First-principles data

Cr_Ti in rutile O2Ti [P4_2/mnm, tetragonal] (overall spin moment 2 μB when the defect charge is 0, 3 μB when it is -1) was studied in r2SCAN + one-dimensional multiphonon theory with HSE06 coupling (remark: depends on the cell's size; the host also self-traps holes; near or past the s-wave limit, so it only shows fast capture; such values missed their lab check badly, and real capture can be far faster), where its direct non-radiative multiphonon capture cross-section for holes at room temperature, defect initially in charge state -1 equals 2.4e-14 cm².

Within r2SCAN + one-dimensional multiphonon theory with HSE06 coupling, N_O in hexagonal La2O3 [P-3m1, trigonal] (overall spin moment 1 μB when the defect charge is +2, 0 μB when it is +1) (remark: one charge is never the lowest (negative U); other routes probably dominate; depends on where the coupling is taken; such values missed their lab check badly, and real capture can be far faster) is found to have an electron capture cross-section σn at room temperature via direct multiphonon emission, defect charge q = +2 before capture of 4.3e-22 cm².

Nb on Hf's site next to interstitial H in monoclinic HfO2 [P21/c] (net spin 1 μB at charge -1 and 2 μB at charge -2, in a metastable form at charge -1) was studied in HISS + one-dimensional multiphonon theory with HSE06 coupling (remark: the pair isn't bound at some charges; such values missed their lab check badly, and real capture can be far faster), where its electron capture cross-section σn at room temperature via direct multiphonon emission, defect charge q = -1 before capture equals 3.2e-17 cm².

Au_Si in beta-CSi (overall spin moment 3 μB when the defect charge is 0, 2 μB when it is -1) was studied in HSE06 + one-dimensional multiphonon theory (remark: the spin is unsure; other routes probably dominate; such values missed their lab check badly, and real capture can be far faster), where its direct non-radiative multiphonon capture cross-section for holes at room temperature, defect initially in charge state -1 equals 1.6e-23 cm², its direct non-radiative multiphonon capture cross-section for holes at 150 K, defect initially in charge state -1 equals 8.4e-24 cm², its direct non-radiative multiphonon capture cross-section for holes at 450 K, defect initially in charge state -1 equals 5.5e-23 cm², its nonradiative hole capture coefficient at room temperature, direct multiphonon emission, for a centre initially in charge state -1 equals 1.5e-16 cm³/s and its Ea(σp) near 300 K, q = -1 before capture equals 0.06 eV.

Within DD-r2SCAN + one-dimensional multiphonon theory with HSE06 coupling, the C_O-H_i associate in beta-Ga2O3 [C2/m, monoclinic] (O site with Ga coordination number 3 and average bond distance 1.91 Å, supercell moment 1 μB for charge 0, 0 μB for charge -1) (remark: one charge is never the lowest (negative U); other routes probably dominate; depends on where the coupling is taken; such values missed their lab check badly, and real capture can be far faster) is found to have an electron capture cross-section σn at room temperature via direct multiphonon emission, defect charge q = 0 before capture of 7.5e-21 cm².

Within HSE06 + one-dimensional multiphonon theory, the As_N-N_i associate in hexagonal GaN (overall spin moment 1 μB when the defect charge is +2, 0 μB when it is +1) (remark: it has rearranged away from the named sites; one charge is never the lowest (negative U); the pair isn't bound at some charges; such values missed their lab check badly, and real capture can be far faster) is found to have a direct non-radiative multiphonon capture cross-section for holes at room temperature, defect initially in charge state +1 of 1.8e-19 cm², a direct non-radiative multiphonon capture cross-section for holes at 150 K, defect initially in charge state +1 of 2.1e-20 cm², a direct non-radiative multiphonon capture cross-section for holes at 450 K, defect initially in charge state +1 of 6.6e-19 cm², a nonradiative hole capture coefficient at room temperature, direct multiphonon emission, for a centre initially in charge state +1 of 1.8e-12 cm³/s and an Ea(σp) near 300 K, q = +1 before capture of 0.08 eV.

Within HSE06 + one-dimensional multiphonon theory, the Mg_Zn-N_O associate in GaInO4Zn [P2/m, monoclinic] (cation-ordered structure, O site coordinated by 2 Ga + 2 Zn, average distance 1.99 Å, total magnetic moment 1 μB for q = +2 and 0 μB for q = +1, metastable configuration for q = +1) (remark: one charge is never the lowest (negative U); the pair isn't bound at some charges; other routes probably dominate; such values missed their lab check badly, and real capture can be far faster) is found to have an electron capture cross-section σn at room temperature via direct multiphonon emission, defect charge q = +2 before capture of 1.4e-15 cm², an electron capture cross-section σn at 150 K via direct multiphonon emission, defect charge q = +2 before capture of 2.7e-15 cm², an electron capture cross-section σn at 450 K via direct multiphonon emission, defect charge q = +2 before capture of 9e-16 cm², an electron capture coefficient Cn at room temperature by direct multiphonon capture, initial charge state +2 of 3.2e-08 cm³/s and an activation energy of the electron capture cross-section near 300 K, charge state +2 of -0.03 eV.

H_i in cubic AlAs (overall spin moment 0 μB when the defect charge is +1, 1 μB when it is 0) was studied in HSE06 + one-dimensional multiphonon theory (remark: one charge is never the lowest (negative U); one vibration describes it poorly; from an extrapolated curve; such values missed their lab check badly, and real capture can be far faster), where its electron capture cross-section σn at room temperature via direct multiphonon emission, defect charge q = +1 before capture equals 2.1e-14 cm², its electron capture cross-section σn at 150 K via direct multiphonon emission, defect charge q = +1 before capture equals 1.1e-15 cm², its electron capture cross-section σn at 450 K via direct multiphonon emission, defect charge q = +1 before capture equals 4.9e-14 cm², its electron capture coefficient Cn at room temperature by direct multiphonon capture, initial charge state +1 equals 4.2e-07 cm³/s and its activation energy of the electron capture cross-section near 300 K, charge state +1 equals 0.07 eV.

Within HISS + one-dimensional multiphonon theory with HSE06 coupling, As on Si's site next to As on Si's site in diamond cubic Si [Fd-3m] (net spin 0 μB at charge +2 and 1 μB at charge +1) (remark: the pair isn't bound at some charges; from an extrapolated curve; other routes probably dominate; such values missed their lab check badly, and real capture can be far faster) is found to have an electron capture cross-section σn at room temperature via direct multiphonon emission, defect charge q = +2 before capture of 6.8e-17 cm².

The C_O-Li_i associate in quartz (O2Si) [P3_221, trigonal] (net magnetization 2 μB (q = +1), 1 μB (q = 0), metastable geometry for q = +1) was studied in HISS + one-dimensional multiphonon theory with HSE06 coupling (remark: the pair isn't bound at some charges; depends on where the coupling is taken; such values missed their lab check badly, and real capture can be far faster), where its direct non-radiative multiphonon capture cross-section for holes at room temperature, defect initially in charge state 0 equals 3.2e-16 cm².

P on Si's site next to P on Si's site in β-Si3N4 [P63/m] (net spin 0 μB at charge +2 and 1 μB at charge +1) was studied in HISS + one-dimensional multiphonon theory with HSE06 coupling (remark: one charge is never the lowest (negative U); the pair isn't bound at some charges; such values missed their lab check badly, and real capture can be far faster), where its direct non-radiative multiphonon capture cross-section for holes at room temperature, defect initially in charge state +1 equals 7.6e-23 cm².

The C_As-V_As associate in zincblende AsGa (overall spin moment 1 μB when the defect charge is +1, 0 μB when it is 0) was studied in r2SCAN + one-dimensional multiphonon theory with HSE06 coupling (remark: one charge is never the lowest (negative U); one vibration describes it poorly; one charge would lose its carrier to a band; other routes probably dominate; such values missed their lab check badly, and real capture can be far faster), where its electron capture cross-section σn at room temperature via direct multiphonon emission, defect charge q = +1 before capture equals 1.4e-18 cm².

Within HISS + one-dimensional multiphonon theory with HSE06 coupling, the Bi_Ge-S_Ge associate in alpha-Ge (overall spin moment 0 μB when the defect charge is +1, 1 μB when it is 0) (remark: it has rearranged away from the named sites; one charge is never the lowest (negative U); from an extrapolated curve; near or past the s-wave limit, so it only shows fast capture; such values missed their lab check badly, and real capture can be far faster) is found to have an electron capture cross-section σn at room temperature via direct multiphonon emission, defect charge q = +1 before capture of 5e-13 cm².

Ta_Hf in ordered Hf0.5Zr0.5O2 [Pc, monoclinic] (overall spin moment 1 μB when the defect charge is -2, 0 μB when it is -3) was studied in HSE06 + one-dimensional multiphonon theory (remark: one charge is never the lowest (negative U); the carrier changes its orbital on the way; from an extrapolated curve; such values missed their lab check badly, and real capture can be far faster), where its electron capture cross-section σn at room temperature via direct multiphonon emission, defect charge q = -2 before capture equals 4e-19 cm², its electron capture cross-section σn at 150 K via direct multiphonon emission, defect charge q = -2 before capture equals 6e-22 cm², its electron capture cross-section σn at 450 K via direct multiphonon emission, defect charge q = -2 before capture equals 6.1e-18 cm², its electron capture coefficient Cn at room temperature by direct multiphonon capture, initial charge state -2 equals 3.4e-12 cm³/s and its activation energy of the electron capture cross-section near 300 K, charge state -2 equals 0.20 eV.

Within DD-r2SCAN + one-dimensional multiphonon theory with HSE06 coupling, O_N in w-AlN (overall spin moment 0 μB when the defect charge is +1, 1 μB when it is 0) (remark: one charge is never the lowest (negative U); from an extrapolated curve; near or past the s-wave limit, so it only shows fast capture; such values missed their lab check badly, and real capture can be far faster) is found to have an electron capture cross-section σn at room temperature via direct multiphonon emission, defect charge q = +1 before capture of 5e-13 cm².

Within HSE06 + one-dimensional multiphonon theory, As_Ge in rutile GeO2 [P4_2/mnm, tetragonal] (overall spin moment 1 μB when the defect charge is 0, 0 μB when it is -1) (remark: one charge is never the lowest (negative U); such values missed their lab check badly, and real capture can be far faster) is found to have an electron capture cross-section σn at room temperature via direct multiphonon emission, defect charge q = 0 before capture of 5.2e-15 cm², an electron capture cross-section σn at 150 K via direct multiphonon emission, defect charge q = 0 before capture of 4.1e-15 cm², an electron capture cross-section σn at 450 K via direct multiphonon emission, defect charge q = 0 before capture of 7.8e-15 cm², an electron capture coefficient Cn at room temperature by direct multiphonon capture, initial charge state 0 of 1.2e-07 cm³/s and an activation energy of the electron capture cross-section near 300 K, charge state 0 of 0.02 eV.

The Ge_C-Mg_C associate in diamond (C) (overall spin moment 0 μB when the defect charge is 0, 1 μB when it is -1) was studied in HSE06 + one-dimensional multiphonon theory (remark: it has rearranged away from the named sites; the carrier changes its orbital on the way; from an extrapolated curve; such values missed their lab check badly, and real capture can be far faster), where its electron capture cross-section σn at room temperature via direct multiphonon emission, defect charge q = 0 before capture equals 1.9e-17 cm², its electron capture cross-section σn at 150 K via direct multiphonon emission, defect charge q = 0 before capture equals 6e-18 cm², its electron capture cross-section σn at 450 K via direct multiphonon emission, defect charge q = 0 before capture equals 5.6e-17 cm², its electron capture coefficient Cn at room temperature by direct multiphonon capture, initial charge state 0 equals 3.1e-10 cm³/s and its activation energy of the electron capture cross-section near 300 K, charge state 0 equals 0.07 eV.

The In_Zn-V_O associate in wurtzite OZn [P6_3mc, hexagonal] (overall spin moment 1 μB when the defect charge is +2, 0 μB when it is +1) was studied in HISS + one-dimensional multiphonon theory with HSE06 coupling (remark: one charge is never the lowest (negative U); the pair isn't bound at some charges; such values missed their lab check badly, and real capture can be far faster), where its direct non-radiative multiphonon capture cross-section for holes at room temperature, defect initially in charge state +1 equals 9.4e-19 cm².

Within HSE06 + one-dimensional multiphonon theory, the Hf_Al-H_i associate in α-Al2O3 [R-3c, rhombohedral] (net magnetization 0 μB (q = +2), 1 μB (q = +1), metastable geometry for q = +2) (remark: one charge is never the lowest (negative U); the pair isn't bound at some charges; one vibration describes it poorly; depends on where the coupling is taken; such values missed their lab check badly, and real capture can be far faster) is found to have a direct non-radiative multiphonon capture cross-section for holes at room temperature, defect initially in charge state +1 of 2.3e-18 cm², a direct non-radiative multiphonon capture cross-section for holes at 150 K, defect initially in charge state +1 of 2.9e-19 cm², a direct non-radiative multiphonon capture cross-section for holes at 450 K, defect initially in charge state +1 of 6.1e-18 cm², a nonradiative hole capture coefficient at room temperature, direct multiphonon emission, for a centre initially in charge state +1 of 1.8e-11 cm³/s and an Ea(σp) near 300 K, q = +1 before capture of 0.07 eV.

C_i in monoclinic O2Zr [P2_1/c, monoclinic] (overall spin moment 0 μB when the defect charge is +2, 1 μB when it is +1) was studied in HISS + one-dimensional multiphonon theory with HSE06 coupling (remark: one charge is never the lowest (negative U); the host also self-traps holes; depends on where the coupling is taken; such values missed their lab check badly, and real capture can be far faster), where its direct non-radiative multiphonon capture cross-section for holes at room temperature, defect initially in charge state +1 equals 1.1e-24 cm².

Interstitial P in zinc-blende InP [F-43m] (net spin 1 μB at charge 0 and 0 μB at charge -1) was studied in HSE06 + one-dimensional multiphonon theory (remark: such values missed their lab check badly, and real capture can be far faster), where its electron capture cross-section σn at room temperature via direct multiphonon emission, defect charge q = 0 before capture equals 1.6e-17 cm², its electron capture cross-section σn at 150 K via direct multiphonon emission, defect charge q = 0 before capture equals 9.6e-19 cm², its electron capture cross-section σn at 450 K via direct multiphonon emission, defect charge q = 0 before capture equals 3.7e-17 cm², its electron capture coefficient Cn at room temperature by direct multiphonon capture, initial charge state 0 equals 6.7e-10 cm³/s and its activation energy of the electron capture cross-section near 300 K, charge state 0 equals 0.07 eV.

Within DD-r2SCAN + one-dimensional multiphonon theory with HSE06 coupling, O_i in bixbyite O3Y2 (overall spin moment 1 μB when the defect charge is +1, 0 μB when it is 0) (remark: the host also self-traps holes; from an extrapolated curve; near or past the s-wave limit, so it only shows fast capture; such values missed their lab check badly, and real capture can be far faster) is found to have a direct non-radiative multiphonon capture cross-section for holes at room temperature, defect initially in charge state 0 of 1.5e-14 cm².

Within HISS + one-dimensional multiphonon theory with HSE06 coupling, Pb on Mg's site in MgO [Fm-3m] (net spin 1 μB at charge +1 and 0 μB at charge 0) (remark: other routes probably dominate; such values missed their lab check badly, and real capture can be far faster) is found to have an electron capture cross-section σn at room temperature via direct multiphonon emission, defect charge q = +1 before capture of 3e-21 cm².

Co_Al in rhombohedral perovskite AlLaO3 (net magnetization 0 μB (q = 0), 1 μB (q = -1), metastable geometry for q = -1) was studied in r2SCAN + one-dimensional multiphonon theory with HSE06 coupling (remark: a lower electronic state was found; other routes probably dominate; such values missed their lab check badly, and real capture can be far faster), where its direct non-radiative multiphonon capture cross-section for holes at room temperature, defect initially in charge state -1 equals 4.9e-22 cm².

Within r2SCAN + one-dimensional multiphonon theory with HSE06 coupling, vanadium replacing boron in zincblende AsB (net magnetization 2 μB (q = 0), 3 μB (q = -1), metastable geometry for q = -1) (remark: one charge would lose its carrier to a band; such values missed their lab check badly, and real capture can be far faster) is found to have an electron capture cross-section σn at room temperature via direct multiphonon emission, defect charge q = 0 before capture of 4.4e-17 cm².

Within HSE06 + one-dimensional multiphonon theory, As_Ga in zincblende GaP (overall spin moment 1 μB when the defect charge is +1, 0 μB when it is 0) (remark: other routes probably dominate; such values missed their lab check badly, and real capture can be far faster) is found to have an electron capture cross-section σn at room temperature via direct multiphonon emission, defect charge q = +1 before capture of 2.7e-24 cm², an electron capture cross-section σn at 450 K via direct multiphonon emission, defect charge q = +1 before capture of 1.4e-22 cm², an electron capture coefficient Cn at room temperature by direct multiphonon capture, initial charge state +1 of 5.2e-17 cm³/s and an activation energy of the electron capture cross-section near 300 K, charge state +1 of 0.23 eV.

Within HSE06 + one-dimensional multiphonon theory, Os on Sn's site in rutile SnO2 [P42/mnm] (net spin 2 μB at charge +2 and 3 μB at charge +1, in a metastable form at charge +2) (remark: other routes probably dominate; depends on where the coupling is taken; such values missed their lab check badly, and real capture can be far faster) is found to have an electron capture cross-section σn at room temperature via direct multiphonon emission, defect charge q = +2 before capture of 2e-21 cm², an electron capture cross-section σn at 150 K via direct multiphonon emission, defect charge q = +2 before capture of 1.1e-21 cm², an electron capture cross-section σn at 450 K via direct multiphonon emission, defect charge q = +2 before capture of 5.4e-21 cm², an electron capture coefficient Cn at room temperature by direct multiphonon capture, initial charge state +2 of 4.9e-14 cm³/s and an activation energy of the electron capture cross-section near 300 K, charge state +2 of 0.05 eV.

Within HISS + one-dimensional multiphonon theory with HSE06 coupling, Cr_Si in N2OSi2 [Cmc2_1, orthorhombic] (overall spin moment 1 μB when the defect charge is +1, 2 μB when it is 0) (remark: such values missed their lab check badly, and real capture can be far faster) is found to have a direct non-radiative multiphonon capture cross-section for holes at room temperature, defect initially in charge state 0 of 2e-16 cm².